Relaxed structures from a DFT study of Mn substituting for Al at the coincidence interface of NiAl(110) with Ta-terminated WC-type TaN(0001)

They can include metastable forms and reference structures, such as a clean host or a free molecule. Learned potentials proposed many of the starting structures, and made any amorphous part.

A slab (Al77MnN60Ni78Ta80, net moment 0.1 μB), relaxed in r2SCAN with the first 66 atoms held:
296
Lattice="-8.5906 8.0993 0 -5.7271 -12.149 0 0 0 34.22" pbc="T T F"
N -5.776 -12.077 13.678
N -7.926 -10.06 13.691
N -5.057 -9.253 13.666
N -7.192 -7.238 13.715
N -4.347 -6.405 13.658
N -9.377 -5.212 13.719
N -6.496 -4.389 13.7
N -3.619 -3.574 13.664
N -11.529 -3.186 13.681
N -8.662 -2.391 13.712
N -5.774 -1.571 13.706
N -2.891 -0.736 13.701
N -10.801 -0.348 13.687
N -7.946 0.446 13.712
N -5.075 1.257 13.721
N -10.095 2.502 13.665
N -7.24 3.281 13.685
N -4.354 4.089 13.689
N -9.35 5.323 13.689
N -6.504 6.116 13.692
Ta -6.258 -10.439 15.127
Ta -10.57 -6.49 15.116
Ta -4.807 -4.744 15.087
Ta -12.706 -4.4 15.136
Ta -1.972 -3.976 15.134
Ta -4.045 -1.955 15.143
Ta -12.017 -1.556 15.139
Ta -1.183 -1.141 15.142
Ta -11.3 1.288 15.13
Ta -8.502 2.066 15.136
Ta -8.389 -8.433 15.154
Ta -5.473 -7.631 15.151
Ta -7.681 -5.612 15.211
Ta -9.924 -3.611 15.167
Ta -6.971 -2.798 15.161
Ta -9.159 -0.771 15.153
Ta -6.274 0.002 15.209
Ta -3.388 0.92 15.209
Ta -5.632 2.887 15.154
Ta -7.689 4.861 15.161
Ni -6.776 -7.657 17.292
Ni -6.16 -3.87 17.343
Ni -3.618 -3.742 17.341
Ni -8.66 -3.427 17.311
Ni -9.226 4.608 17.335
Al -5 -9.488 17.447
Ni -9.249 -7.402 17.401
Al -4.876 -5.99 17.439
Ni -12.14 -3.371 17.392
Ni -11.786 0.283 17.415
Ni -0.622 0.339 17.368
Ni -8.971 0.642 17.386
Ni -6.026 4.74 17.429
Al -7.783 -9.829 17.483
Al -10.506 -5.218 17.467
Al -10.401 -1.681 17.462
Al -2.237 -1.731 17.526
Al -7.613 -1.33 17.498
Al -10.517 2.52 17.458
Al -7.501 2.811 17.491
Al -7.726 6.531 17.461
Al -5.051 -1.598 17.575
Ni -3.52 0.257 17.595
Ni -6.215 0.777 17.558
Al -4.656 2.576 17.6
Al -7.745 -5.571 17.841
Mn -5.728 -12.132 4.331
Ta -6.266 -10.461 6.507
Ta -8.406 -8.441 6.507
Ta -5.548 -7.634 6.503
Ta -10.545 -6.425 6.507
Ta -7.689 -5.611 6.512
Ta -4.832 -4.805 6.503
Ta -12.679 -4.404 6.518
Ta -1.971 -4 6.497
Ta -9.831 -3.59 6.509
Ta -6.975 -2.779 6.507
Ta -4.115 -1.973 6.507
Ta -12.001 -1.581 6.49
Ta -1.265 -1.168 6.511
Ta -9.129 -0.757 6.503
Ta -6.251 0.058 6.507
Ta -3.378 0.863 6.495
Ta -11.273 1.261 6.497
Ta -8.4 2.083 6.501
Ta -5.543 2.887 6.506
Ta -7.694 4.933 6.488
N -5.782 -12.093 7.97
N -5.06 -9.249 7.973
N -10.077 -8.045 7.975
N -7.216 -7.23 7.977
N -4.351 -6.424 7.967
N -9.358 -5.21 7.979
N -6.5 -4.397 7.976
N -3.637 -3.59 7.97
N -11.495 -3.179 7.979
N -8.644 -2.375 7.975
N -5.784 -1.564 7.976
N -2.933 -0.754 7.978
N -10.792 -0.352 7.962
N -7.928 0.46 7.97
N -5.067 1.269 7.97
N -2.215 2.086 7.977
N -10.077 2.482 7.964
N -7.213 3.294 7.963
N -9.36 5.308 7.971
N -6.489 6.117 7.978
Ta -6.262 -10.47 9.377
Ta -8.411 -8.447 9.386
Ta -5.546 -7.635 9.378
Ta -10.556 -6.425 9.385
Ta -7.694 -5.611 9.39
Ta -4.831 -4.799 9.375
Ta -12.703 -4.399 9.38
Ta -1.965 -3.992 9.373
Ta -9.84 -3.588 9.387
Ta -6.978 -2.776 9.386
Ta -4.116 -1.965 9.383
Ta -11.987 -1.562 9.375
Ta -1.25 -1.157 9.379
Ta -9.124 -0.753 9.381
Ta -6.262 0.057 9.387
Ta -3.4 0.869 9.385
Ta -11.272 1.272 9.371
Ta -8.409 2.08 9.376
Ta -5.546 2.89 9.383
Ta -7.692 4.914 9.376
N -5.782 -12.091 10.82
N -7.933 -10.067 10.83
N -5.067 -9.255 10.82
N -7.217 -7.228 10.835
N -4.351 -6.42 10.816
N -9.359 -5.211 10.838
N -6.505 -4.398 10.832
N -3.635 -3.581 10.819
N -11.509 -3.185 10.827
N -8.647 -2.375 10.834
N -5.784 -1.562 10.836
N -2.919 -0.748 10.831
N -10.793 -0.35 10.821
N -7.93 0.457 10.831
N -5.067 1.267 10.837
N -10.078 2.486 10.817
N -7.216 3.291 10.826
N -4.353 4.099 10.832
N -9.361 5.324 10.822
N -6.499 6.126 10.826
Ta -4.83 -4.795 12.25
Ta -6.26 -10.466 12.259
Ta -8.408 -8.447 12.274
Ta -5.544 -7.629 12.261
Ta -10.557 -6.43 12.268
Ta -7.693 -5.613 12.293
Ta -12.704 -4.401 12.261
Ta -1.963 -3.984 12.253
Ta -9.842 -3.593 12.278
Ta -6.981 -2.778 12.279
Ta -4.11 -1.957 12.27
Ta -11.988 -1.561 12.26
Ta -1.246 -1.15 12.266
Ta -9.127 -0.759 12.273
Ta -6.261 0.052 12.288
Ta -3.397 0.869 12.286
Ta -11.273 1.276 12.254
Ta -8.412 2.075 12.265
Ta -5.548 2.88 12.276
Ta -7.694 4.913 12.266
Ni -3.435 -5.668 19.424
Ni -11.998 -1.537 19.424
Ni -6.351 -9.674 19.492
Al -4.87 -7.682 19.481
Al -10.544 -7.567 19.538
Ni -11.957 -5.515 19.456
Al -13.468 -3.558 19.454
Al -4.856 -3.61 19.498
Al -2.024 -3.605 19.459
Al -10.527 -3.491 19.494
Ni -9.034 -1.499 19.508
Al -2.002 0.427 19.52
Al -10.503 0.481 19.457
Al -7.67 0.56 19.529
Ni -9.088 2.551 19.451
Al -7.676 4.611 19.461
Ni -9.183 6.549 19.46
Al -7.747 -7.632 19.557
Ni -6.205 -5.627 19.61
Al -7.647 -3.533 19.556
Ni -3.503 -1.571 19.59
Ni -6.282 -1.499 19.622
Al -4.855 0.506 19.6
Ni -3.378 2.486 19.603
Ni -6.214 2.577 19.569
Ni -9.204 -5.554 19.651
Al -4.84 -9.632 21.506
Ni -6.258 -7.59 21.539
Ni -12.027 -3.538 21.495
Ni -3.405 -3.527 21.519
Al -10.569 -1.54 21.508
Al -1.962 -1.536 21.545
Ni -11.976 0.472 21.476
Ni -9.139 0.492 21.53
Ni -0.537 0.488 21.535
Al -10.566 2.518 21.484
Al -7.719 2.53 21.535
Ni -9.14 4.544 21.464
Ni -6.283 4.524 21.526
Al -7.709 6.571 21.505
Al -7.682 -9.629 21.582
Ni -9.144 -7.584 21.585
Al -10.621 -5.568 21.588
Al -7.695 -5.579 21.577
Al -4.79 -5.591 21.554
Ni -9.147 -3.574 21.555
Ni -6.247 -3.572 21.573
Al -7.714 -1.535 21.584
Al -4.851 -1.523 21.605
Ni -6.286 0.514 21.599
Ni -3.388 0.486 21.597
Al -4.827 2.522 21.59
Al -4.814 -7.593 23.544
Al -1.957 -3.548 23.533
Al -10.58 0.49 23.535
Al -7.723 4.535 23.541
Ni -6.228 -9.615 23.589
Al -7.687 -7.597 23.57
Ni -12.044 -5.596 23.598
Ni -9.149 -5.584 23.591
Ni -6.246 -5.56 23.58
Ni -3.378 -5.556 23.559
Al -13.424 -3.554 23.576
Al -10.609 -3.565 23.571
Al -7.713 -3.558 23.569
Al -4.814 -3.544 23.573
Ni -12.011 -1.53 23.574
Ni -9.168 -1.549 23.572
Ni -6.278 -1.538 23.604
Ni -3.377 -1.508 23.591
Al -7.728 0.481 23.575
Al -4.835 0.498 23.589
Al -1.934 0.508 23.596
Ni -9.156 2.5 23.555
Ni -6.298 2.498 23.576
Ni -3.396 2.53 23.593
Al -4.861 4.537 23.573
Ni -9.111 6.578 23.588
Ni -6.237 -11.648 25.644
Al -7.694 -9.62 25.585
Al -4.83 -9.637 25.647
Ni -9.137 -7.604 25.569
Ni -6.246 -7.591 25.551
Al -10.578 -5.59 25.584
Al -7.697 -5.582 25.592
Al -4.819 -5.571 25.585
Ni -12.024 -3.558 25.636
Ni -9.147 -3.568 25.559
Ni -6.268 -3.554 25.565
Ni -3.378 -3.541 25.565
Al -10.57 -1.539 25.582
Al -7.718 -1.537 25.596
Al -4.834 -1.529 25.602
Al -1.966 -1.524 25.593
Ni -11.99 0.497 25.555
Ni -9.162 0.487 25.569
Ni -6.285 0.488 25.572
Ni -3.398 0.498 25.572
Al -10.565 2.522 25.589
Al -7.721 2.512 25.588
Al -4.848 2.517 25.594
Ni -9.137 4.539 25.552
Ni -6.295 4.526 25.557
Al -7.708 6.576 25.656
Ni -6.353 -9.598 27.502
Ni -11.911 -5.615 27.509
Ni -9.133 -5.587 27.5
Ni -6.258 -5.58 27.494
Ni -3.404 -5.583 27.506
Ni -11.906 -1.5 27.503
Ni -9.131 -1.533 27.51
Ni -6.278 -1.535 27.505
Ni -3.412 -1.531 27.513
Ni -9.137 2.517 27.507
Ni -6.284 2.515 27.5
Ni -3.411 2.52 27.502
Ni -9.224 6.538 27.514
Al -7.698 -7.598 27.685
Al -4.833 -7.61 27.672
Al -10.548 -3.56 27.681
Al -7.701 -3.562 27.682
Al -4.834 -3.557 27.679
Al -1.977 -3.563 27.698
Al -10.564 0.5 27.699
Al -7.71 0.492 27.687
Al -4.846 0.496 27.685
Al -1.992 0.498 27.685
Al -7.71 4.546 27.675
Al -4.843 4.531 27.687

A slab (Al77MnN60Ni78Ta80, net moment 0.3 μB), relaxed in r2SCAN with the first 66 atoms held:
296
Lattice="-8.5906 8.0993 0 -5.7271 -12.149 0 0 0 34.22" pbc="T T F"
N -5.776 -12.077 13.678
N -7.926 -10.06 13.691
N -5.057 -9.253 13.666
N -7.192 -7.238 13.715
N -4.347 -6.405 13.658
N -9.377 -5.212 13.719
N -6.496 -4.389 13.7
N -3.619 -3.574 13.664
N -11.529 -3.186 13.681
N -8.662 -2.391 13.712
N -5.774 -1.571 13.706
N -2.891 -0.736 13.701
N -10.801 -0.348 13.687
N -7.946 0.446 13.712
N -5.075 1.257 13.721
N -10.095 2.502 13.665
N -7.24 3.281 13.685
N -4.354 4.089 13.689
N -9.35 5.323 13.689
N -6.504 6.116 13.692
Ta -6.258 -10.439 15.127
Ta -10.57 -6.49 15.116
Ta -4.807 -4.744 15.087
Ta -12.706 -4.4 15.136
Ta -1.972 -3.976 15.134
Ta -4.045 -1.955 15.143
Ta -12.017 -1.556 15.139
Ta -1.183 -1.141 15.142
Ta -11.3 1.288 15.13
Ta -8.502 2.066 15.136
Ta -8.389 -8.433 15.154
Ta -5.473 -7.631 15.151
Ta -7.681 -5.612 15.211
Ta -9.924 -3.611 15.167
Ta -6.971 -2.798 15.161
Ta -9.159 -0.771 15.153
Ta -6.274 0.002 15.209
Ta -3.388 0.92 15.209
Ta -5.632 2.887 15.154
Ta -7.689 4.861 15.161
Ni -6.776 -7.657 17.292
Ni -6.16 -3.87 17.343
Ni -3.618 -3.742 17.341
Ni -8.66 -3.427 17.311
Ni -9.226 4.608 17.335
Al -5 -9.488 17.447
Ni -9.249 -7.402 17.401
Al -4.876 -5.99 17.439
Ni -12.14 -3.371 17.392
Ni -11.786 0.283 17.415
Ni -0.622 0.339 17.368
Ni -8.971 0.642 17.386
Ni -6.026 4.74 17.429
Al -7.783 -9.829 17.483
Al -10.506 -5.218 17.467
Al -10.401 -1.681 17.462
Al -2.237 -1.731 17.526
Al -7.613 -1.33 17.498
Al -10.517 2.52 17.458
Al -7.501 2.811 17.491
Al -7.726 6.531 17.461
Al -5.051 -1.598 17.575
Ni -3.52 0.257 17.595
Ni -6.215 0.777 17.558
Al -4.656 2.576 17.6
Al -7.745 -5.571 17.841
Mn -3.905 -8.025 4.353
Ta -6.264 -10.481 6.491
Ta -8.405 -8.449 6.506
Ta -5.575 -7.631 6.516
Ta -10.55 -6.427 6.507
Ta -7.691 -5.613 6.505
Ta -4.828 -4.797 6.489
Ta -12.699 -4.402 6.501
Ta -1.963 -3.994 6.499
Ta -9.837 -3.592 6.505
Ta -6.968 -2.774 6.509
Ta -4.117 -1.968 6.507
Ta -11.978 -1.592 6.513
Ta -1.255 -1.158 6.501
Ta -9.111 -0.757 6.496
Ta -6.259 0.053 6.511
Ta -3.394 0.861 6.508
Ta -11.25 1.289 6.512
Ta -8.407 2.081 6.505
Ta -5.541 2.885 6.504
Ta -7.692 4.912 6.501
N -5.072 -9.266 7.964
N -7.231 -7.23 7.979
N -4.352 -6.416 7.962
N -9.36 -5.21 7.975
N -6.501 -4.396 7.97
N -3.636 -3.584 7.965
N -11.502 -3.2 7.975
N -8.642 -2.376 7.972
N -5.782 -1.563 7.979
N -2.919 -0.753 7.974
N -10.783 -0.353 7.966
N -0.057 0.053 7.965
N -7.925 0.457 7.973
N -5.067 1.269 7.978
N -2.207 2.077 7.971
N -10.064 2.495 7.972
N -7.212 3.293 7.971
N -4.351 4.103 7.975
N -9.361 5.32 7.967
N -6.497 6.127 7.97
Ta -6.262 -10.471 9.375
Ta -8.411 -8.448 9.385
Ta -5.545 -7.636 9.378
Ta -10.557 -6.425 9.383
Ta -7.695 -5.611 9.388
Ta -4.831 -4.8 9.372
Ta -12.704 -4.399 9.377
Ta -1.966 -3.99 9.374
Ta -9.84 -3.589 9.385
Ta -6.978 -2.777 9.387
Ta -4.114 -1.965 9.382
Ta -11.988 -1.562 9.377
Ta -1.25 -1.156 9.378
Ta -9.125 -0.754 9.382
Ta -6.261 0.057 9.391
Ta -3.398 0.868 9.387
Ta -11.272 1.272 9.374
Ta -8.407 2.08 9.381
Ta -5.546 2.889 9.384
Ta -7.692 4.915 9.377
N -5.782 -12.09 10.82
N -7.932 -10.067 10.829
N -5.067 -9.256 10.819
N -7.217 -7.228 10.834
N -4.351 -6.42 10.814
N -9.36 -5.211 10.835
N -6.505 -4.399 10.831
N -3.635 -3.581 10.818
N -11.509 -3.186 10.825
N -8.648 -2.376 10.833
N -5.784 -1.563 10.837
N -2.918 -0.748 10.831
N -10.793 -0.35 10.822
N -7.929 0.456 10.833
N -5.067 1.267 10.839
N -10.078 2.487 10.819
N -7.216 3.291 10.828
N -4.353 4.099 10.831
N -9.361 5.324 10.821
N -6.5 6.127 10.824
Ta -4.83 -4.795 12.249
Ta -6.259 -10.466 12.259
Ta -8.408 -8.447 12.274
Ta -5.544 -7.629 12.261
Ta -10.557 -6.429 12.267
Ta -7.693 -5.613 12.292
Ta -12.704 -4.401 12.261
Ta -1.963 -3.984 12.253
Ta -9.842 -3.593 12.277
Ta -6.981 -2.778 12.279
Ta -4.11 -1.957 12.27
Ta -11.988 -1.561 12.26
Ta -1.246 -1.15 12.266
Ta -9.126 -0.76 12.274
Ta -6.261 0.051 12.29
Ta -3.397 0.869 12.286
Ta -11.273 1.277 12.254
Ta -8.412 2.075 12.267
Ta -5.548 2.88 12.277
Ta -7.694 4.914 12.266
Ni -3.435 -5.668 19.424
Ni -11.998 -1.537 19.424
Ni -6.351 -9.674 19.492
Al -4.871 -7.681 19.481
Al -10.544 -7.567 19.538
Ni -11.957 -5.514 19.456
Al -13.468 -3.558 19.454
Al -4.856 -3.609 19.498
Al -2.025 -3.605 19.459
Al -10.527 -3.491 19.494
Ni -9.035 -1.499 19.508
Al -2.002 0.428 19.52
Al -10.503 0.481 19.457
Al -7.67 0.561 19.529
Ni -9.088 2.551 19.451
Al -7.676 4.611 19.461
Ni -9.183 6.55 19.46
Al -7.747 -7.631 19.557
Ni -6.205 -5.626 19.61
Al -7.647 -3.533 19.556
Ni -3.503 -1.57 19.59
Ni -6.282 -1.498 19.622
Al -4.855 0.507 19.6
Ni -3.378 2.487 19.603
Ni -6.214 2.578 19.569
Ni -9.204 -5.553 19.651
Al -4.84 -9.63 21.506
Ni -6.258 -7.589 21.539
Ni -12.027 -3.537 21.495
Ni -3.405 -3.526 21.519
Al -10.569 -1.538 21.508
Al -1.962 -1.535 21.545
Ni -11.977 0.473 21.476
Ni -9.139 0.493 21.53
Ni -0.538 0.489 21.535
Al -10.566 2.519 21.484
Al -7.719 2.531 21.535
Ni -9.14 4.545 21.464
Ni -6.283 4.525 21.526
Al -7.71 6.572 21.505
Al -7.682 -9.627 21.582
Ni -9.145 -7.582 21.585
Al -10.621 -5.567 21.587
Al -7.695 -5.577 21.577
Al -4.79 -5.589 21.555
Ni -9.147 -3.572 21.555
Ni -6.247 -3.571 21.573
Al -7.714 -1.534 21.584
Al -4.851 -1.522 21.605
Ni -6.286 0.515 21.599
Ni -3.388 0.488 21.597
Al -4.827 2.524 21.59
Al -4.815 -7.59 23.544
Al -1.957 -3.546 23.533
Al -10.58 0.492 23.535
Al -7.724 4.537 23.541
Ni -6.229 -9.612 23.589
Al -7.687 -7.595 23.57
Ni -12.044 -5.593 23.598
Ni -9.149 -5.582 23.591
Ni -6.246 -5.558 23.581
Ni -3.379 -5.553 23.559
Al -13.425 -3.551 23.576
Al -10.609 -3.562 23.571
Al -7.713 -3.556 23.569
Al -4.814 -3.542 23.573
Ni -12.011 -1.528 23.574
Ni -9.168 -1.546 23.572
Ni -6.278 -1.535 23.604
Ni -3.377 -1.506 23.591
Al -7.729 0.483 23.575
Al -4.836 0.5 23.589
Al -1.934 0.511 23.596
Ni -9.156 2.502 23.555
Ni -6.298 2.5 23.576
Ni -3.396 2.532 23.593
Al -4.862 4.54 23.573
Ni -9.111 6.581 23.587
Ni -6.237 -11.645 25.644
Al -7.694 -9.617 25.585
Al -4.83 -9.633 25.646
Ni -9.137 -7.601 25.569
Ni -6.246 -7.587 25.551
Al -10.579 -5.587 25.584
Al -7.697 -5.579 25.592
Al -4.819 -5.568 25.585
Ni -12.025 -3.555 25.637
Ni -9.147 -3.565 25.559
Ni -6.268 -3.551 25.565
Ni -3.378 -3.538 25.565
Al -10.57 -1.536 25.582
Al -7.718 -1.534 25.596
Al -4.834 -1.525 25.602
Al -1.966 -1.521 25.593
Ni -11.99 0.5 25.555
Ni -9.162 0.49 25.569
Ni -6.285 0.491 25.572
Ni -3.398 0.501 25.572
Al -10.565 2.525 25.588
Al -7.721 2.514 25.588
Al -4.848 2.52 25.594
Ni -9.137 4.542 25.552
Ni -6.295 4.529 25.556
Al -7.708 6.579 25.655
Ni -6.352 -9.595 27.502
Ni -11.913 -5.611 27.509
Ni -9.134 -5.584 27.499
Ni -6.258 -5.576 27.493
Ni -3.404 -5.579 27.505
Ni -11.908 -1.497 27.503
Ni -9.132 -1.53 27.51
Ni -6.278 -1.531 27.505
Ni -3.411 -1.527 27.513
Ni -9.138 2.52 27.507
Ni -6.285 2.519 27.499
Ni -3.411 2.524 27.501
Ni -9.223 6.542 27.514
Al -7.698 -7.595 27.685
Al -4.833 -7.606 27.672
Al -10.549 -3.556 27.681
Al -7.701 -3.558 27.682
Al -4.834 -3.553 27.679
Al -1.976 -3.56 27.697
Al -10.565 0.503 27.699
Al -7.71 0.495 27.686
Al -4.846 0.499 27.685
Al -1.992 0.501 27.685
Al -7.71 4.549 27.675
Al -4.843 4.535 27.687

A slab (Al77MnN60Ni78Ta80, net moment 10.3 μB), relaxed in r2SCAN with the first 66 atoms held:
296
Lattice="-8.5906 8.0993 0 -5.7271 -12.149 0 0 0 34.22" pbc="T T F"
N -5.776 -12.077 13.678
N -7.926 -10.06 13.691
N -5.057 -9.253 13.666
N -7.192 -7.238 13.715
N -4.347 -6.405 13.658
N -9.377 -5.212 13.719
N -6.496 -4.389 13.7
N -3.619 -3.574 13.664
N -11.529 -3.186 13.681
N -8.662 -2.391 13.712
N -5.774 -1.571 13.706
N -2.891 -0.736 13.701
N -10.801 -0.348 13.687
N -7.946 0.446 13.712
N -5.075 1.257 13.721
N -10.095 2.502 13.665
N -7.24 3.281 13.685
N -4.354 4.089 13.689
N -9.35 5.323 13.689
N -6.504 6.116 13.692
Ta -6.258 -10.439 15.127
Ta -10.57 -6.49 15.116
Ta -4.807 -4.744 15.087
Ta -12.706 -4.4 15.136
Ta -1.972 -3.976 15.134
Ta -4.045 -1.955 15.143
Ta -12.017 -1.556 15.139
Ta -1.183 -1.141 15.142
Ta -11.3 1.288 15.13
Ta -8.502 2.066 15.136
Ta -8.389 -8.433 15.154
Ta -5.473 -7.631 15.151
Ta -7.681 -5.612 15.211
Ta -9.924 -3.611 15.167
Ta -6.971 -2.798 15.161
Ta -9.159 -0.771 15.153
Ta -6.274 0.002 15.209
Ta -3.388 0.92 15.209
Ta -5.632 2.887 15.154
Ta -7.689 4.861 15.161
Ni -6.776 -7.657 17.292
Ni -6.16 -3.87 17.343
Ni -3.618 -3.742 17.341
Ni -8.66 -3.427 17.311
Ni -9.226 4.608 17.335
Al -5 -9.488 17.447
Ni -9.249 -7.402 17.401
Al -4.876 -5.99 17.439
Ni -12.14 -3.371 17.392
Ni -11.786 0.283 17.415
Ni -0.622 0.339 17.368
Ni -8.971 0.642 17.386
Ni -6.026 4.74 17.429
Al -7.783 -9.829 17.483
Al -10.506 -5.218 17.467
Al -10.401 -1.681 17.462
Al -2.237 -1.731 17.526
Al -7.613 -1.33 17.498
Al -10.517 2.52 17.458
Al -7.501 2.811 17.491
Al -7.726 6.531 17.461
Al -5.051 -1.598 17.575
Ni -3.52 0.257 17.595
Ni -6.215 0.777 17.558
Al -4.656 2.576 17.6
Al -7.745 -5.571 17.841
Ta -6.258 -10.475 6.503
Ta -8.406 -8.45 6.508
Ta -5.543 -7.64 6.502
Ta -10.552 -6.427 6.508
Ta -7.69 -5.615 6.509
Ta -4.827 -4.804 6.502
Ta -12.7 -4.401 6.503
Ta -1.962 -3.995 6.5
Ta -9.836 -3.592 6.508
Ta -6.974 -2.78 6.509
Ta -4.111 -1.969 6.506
Ta -11.984 -1.566 6.502
Ta -1.247 -1.16 6.503
Ta -9.12 -0.757 6.507
Ta -6.257 0.054 6.511
Ta -3.395 0.864 6.509
Ta -11.268 1.269 6.5
Ta -8.404 2.077 6.505
Ta -5.541 2.887 6.509
Ta -7.688 4.913 6.504
N -5.781 -12.094 7.971
N -7.931 -10.069 7.976
N -5.066 -9.259 7.97
N -7.215 -7.234 7.976
N -4.35 -6.424 7.968
N -12.223 -6.021 7.973
N -9.361 -5.211 7.978
N -6.5 -4.399 7.976
N -3.634 -3.587 7.97
N -11.507 -3.186 7.973
N -8.645 -2.376 7.978
N -5.783 -1.565 7.979
N -2.918 -0.753 7.975
N -10.791 -0.351 7.971
N -7.928 0.458 7.977
N -5.066 1.268 7.98
N -10.076 2.485 7.969
N -7.212 3.293 7.975
N -4.35 4.103 7.978
N -9.36 5.32 7.97
Ta -6.262 -10.47 9.376
Ta -8.41 -8.447 9.384
Ta -5.546 -7.635 9.376
Ta -10.557 -6.424 9.383
Ta -7.695 -5.612 9.387
Ta -4.831 -4.8 9.374
Ta -12.704 -4.398 9.377
Ta -1.965 -3.99 9.373
Ta -9.841 -3.589 9.384
Ta -6.978 -2.778 9.386
Ta -4.114 -1.965 9.381
Ta -11.988 -1.563 9.376
Ta -1.25 -1.155 9.378
Ta -9.125 -0.754 9.383
Ta -6.262 0.056 9.39
Ta -3.398 0.868 9.387
Ta -11.272 1.273 9.372
Ta -8.409 2.08 9.379
Ta -5.546 2.889 9.386
Ta -7.693 4.916 9.378
N -5.781 -12.09 10.821
N -7.933 -10.067 10.83
N -5.067 -9.255 10.82
N -7.216 -7.228 10.834
N -4.351 -6.42 10.815
N -9.36 -5.211 10.836
N -6.505 -4.399 10.831
N -3.634 -3.581 10.819
N -11.509 -3.185 10.825
N -8.648 -2.376 10.834
N -5.784 -1.563 10.836
N -2.918 -0.748 10.831
N -10.793 -0.349 10.823
N -7.93 0.457 10.834
N -5.067 1.267 10.839
N -10.078 2.487 10.818
N -7.216 3.291 10.829
N -4.353 4.099 10.832
N -9.36 5.325 10.822
N -6.499 6.127 10.825
Ta -4.83 -4.795 12.249
Ta -6.259 -10.466 12.259
Ta -8.408 -8.447 12.274
Ta -5.544 -7.629 12.261
Ta -10.557 -6.429 12.268
Ta -7.693 -5.613 12.292
Ta -12.704 -4.401 12.261
Ta -1.963 -3.984 12.253
Ta -9.843 -3.593 12.277
Ta -6.981 -2.778 12.279
Ta -4.11 -1.957 12.27
Ta -11.988 -1.561 12.26
Ta -1.246 -1.15 12.267
Ta -9.127 -0.759 12.274
Ta -6.261 0.051 12.289
Ta -3.397 0.869 12.286
Ta -11.273 1.277 12.254
Ta -8.413 2.075 12.266
Ta -5.548 2.88 12.277
Ta -7.694 4.914 12.266
Ni -3.435 -5.672 19.428
Al -13.468 -3.56 19.446
Ni -11.995 -1.539 19.423
Ni -6.353 -9.678 19.491
Al -4.871 -7.683 19.483
Al -10.543 -7.571 19.539
Ni -11.953 -5.516 19.453
Al -4.857 -3.614 19.501
Al -2.027 -3.607 19.461
Al -10.519 -3.493 19.487
Ni -9.029 -1.503 19.508
Al -2.007 0.425 19.516
Al -10.501 0.48 19.458
Al -7.67 0.559 19.531
Ni -9.088 2.55 19.454
Al -7.676 4.609 19.462
Ni -9.185 6.548 19.459
Al -7.748 -7.636 19.557
Ni -6.206 -5.63 19.614
Al -7.642 -3.538 19.557
Ni -3.509 -1.573 19.587
Ni -6.283 -1.503 19.618
Al -4.86 0.503 19.6
Ni -3.384 2.481 19.605
Ni -6.215 2.575 19.573
Ni -9.2 -5.558 19.652
Al -4.839 -9.635 21.499
Ni -6.26 -7.596 21.542
Ni -9.139 -3.58 21.549
Ni -12.019 -3.541 21.475
Ni -3.411 -3.531 21.525
Al -10.562 -1.541 21.503
Al -1.968 -1.542 21.536
Ni -11.974 0.469 21.479
Ni -9.138 0.491 21.532
Ni -0.541 0.485 21.516
Al -10.567 2.516 21.491
Al -7.718 2.527 21.541
Ni -9.14 4.541 21.465
Ni -6.281 4.521 21.53
Al -7.708 6.567 21.497
Al -7.69 -9.633 21.577
Ni -9.145 -7.589 21.589
Al -10.615 -5.574 21.583
Al -7.692 -5.586 21.584
Al -4.792 -5.594 21.562
Ni -6.246 -3.578 21.581
Al -7.714 -1.538 21.584
Al -4.855 -1.53 21.607
Ni -6.284 0.509 21.606
Ni -3.403 0.481 21.595
Al -4.83 2.516 21.598
Al -4.813 -7.604 23.544
Al -13.424 -3.559 23.539
Al -10.59 -3.571 23.549
Al -1.959 -3.556 23.538
Al -10.576 0.484 23.543
Al -7.725 4.532 23.543
Ni -6.24 -9.623 23.57
Al -7.686 -7.606 23.578
Ni -12.035 -5.601 23.578
Ni -9.149 -5.595 23.598
Ni -6.244 -5.575 23.596
Ni -3.382 -5.572 23.568
Al -7.713 -3.57 23.576
Al -4.816 -3.538 23.599
Ni -9.163 -1.551 23.578
Ni -11.995 -1.539 23.554
Ni -6.297 -1.546 23.591
Ni -3.364 -1.517 23.578
Al -7.73 0.48 23.58
Al -4.839 0.476 23.617
Al -1.95 0.505 23.571
Ni -9.155 2.502 23.564
Ni -6.297 2.499 23.59
Ni -3.4 2.526 23.599
Al -4.863 4.533 23.58
Ni -9.122 6.574 23.567
Al -7.682 -9.622 25.6
Al -4.826 -9.633 25.59
Ni -9.139 -7.609 25.574
Ni -6.241 -7.604 25.568
Al -10.589 -5.598 25.597
Al -7.703 -5.593 25.605
Al -4.815 -5.584 25.599
Ni -12.01 -3.566 25.567
Ni -9.157 -3.578 25.569
Ni -6.284 -3.581 25.583
Ni -3.362 -3.567 25.581
Al -10.575 -1.549 25.596
Al -7.708 -1.549 25.602
Mn -4.832 -1.533 25.627
Al -1.97 -1.529 25.6
Ni -11.987 0.482 25.569
Ni -9.157 0.478 25.581
Ni -6.31 0.499 25.591
Ni -3.368 0.511 25.587
Ni -0.525 0.495 25.577
Al -10.562 2.509 25.596
Al -7.726 2.508 25.601
Al -4.846 2.513 25.606
Ni -9.138 4.535 25.568
Ni -6.301 4.524 25.573
Al -7.713 6.558 25.601
Ni -6.25 -9.63 27.512
Ni -12.009 -5.596 27.517
Ni -9.153 -5.6 27.507
Ni -6.258 -5.587 27.506
Ni -3.393 -5.587 27.519
Ni -12 -1.542 27.514
Ni -9.141 -1.548 27.514
Ni -6.311 -1.544 27.54
Ni -3.361 -1.532 27.544
Ni -9.144 2.504 27.524
Ni -6.289 2.506 27.512
Ni -3.398 2.516 27.506
Ni -9.135 6.565 27.524
Al -7.694 -7.61 27.685
Al -4.83 -7.605 27.7
Al -13.423 -3.564 27.699
Al -10.576 -3.571 27.694
Al -7.719 -3.579 27.698
Al -4.831 -3.557 27.66
Al -1.962 -3.566 27.712
Al -10.574 0.478 27.701
Al -7.72 0.483 27.711
Al -4.838 0.486 27.66
Al -1.957 0.504 27.708
Al -7.711 4.533 27.699
Al -4.848 4.524 27.69
